First-principles data

Calculations on a surface Mg atom (bonded to 5 O, and to N of the adsorbate; 0.1 Å above the adsorbate-free surface's top heavy atom) beside intact adsorbed SiH3(NMe2) on bare (100) face of MgO (areal coverage of 0.71 per square nanometer) with HSE06 ΔSCF on r2SCAN+rVV10 geometries (remark: its lab check passed, but had no case like this; its calibration, in a metal, may not carry over) yield a Mg 2p3/2 core ionization energy (relative to the vacuum level of the surface with no adsorbate, calibrated using one experimental peak) of 53.81 eV. Calculations on an Al atom (bonded to 4 N at 1.80 to 1.95 Å; 3.7 Å from the defect's centre; 1.4 Å into the Al0.25Ga0.75N from the interface at the N face (000-1) of Al0.25Ga0.75N) at interstitial H (charge -1; 4.6 Å into the Al0.25Ga0.75N from the interface at the N face (000-1) of Al0.25Ga0.75N) in a stack of Si3N4 on the polar faces of Al0.25Ga0.75N with r2SCAN ΔSCF on HSE06 geometries (remark: atoms' shifts narrowly missed their lab check; one small model of the interface; the frozen core made Al's shifts 12% off in test molecules) yield an EB(Al 2p) − ⟨EB⟩(Al 2p inside defect-free Al0.25Ga0.75N) of -0.60 eV.